DFT results

[PBEsol+U+V (U and V by linear response)] Fe2CuNa2O6 in C2, No. 5, element: Fe: maximum atomic moment m_max within PBEsol+U+V = 3.88 μ_B
[PBEsol+U+V (U and V by linear response)] Fe2BaO4 in Ama2, No. 40, element: Fe: maximum atomic moment m_max within PBEsol+U+V = 3.57 μ_B
[PBEsol+U+V (U and V by linear response)] AgCoCrS3 in P3m1, element: Co: maximum atomic moment m_max within PBEsol+U+V = 3.07 μ_B
[PBEsol+U+V (U and V by linear response)] FeCa2O4 in Pbca, No. 61, element: Fe: maximum atomic moment m_max within PBEsol+U+V = 3.36 μ_B
[PBEsol+U+V (U and V by linear response)] Rb2NiMnCl6 in P4/mmm, element: Ni: maximum atomic moment m_max within PBEsol+U+V = 4.43 μ_B
[PBEsol+U+V (U and V by linear response)] MnSO4·H2O in C2, No. 5: maximum atomic moment m_max within PBEsol+U+V = 4.18 μ_B
[PBEsol+U+V (U and V by linear response)] RuCrBa2O6 in P63mc, No. 186, element: Cr: maximum atomic moment m_max within PBEsol+U+V = 2.38 μ_B
[PBEsol+U+V (U and V by linear response)] FeLiRb2F6 in Fm-3m, No. 225, element: Fe: maximum atomic moment m_max within PBEsol+U+V = 3.94 μ_B